Calculated properties

DFT-HSE06 gives monoclinic AgPt4 (#12) a DOS within ~0.4 eV of E_F of 0.829 states/eV per atom.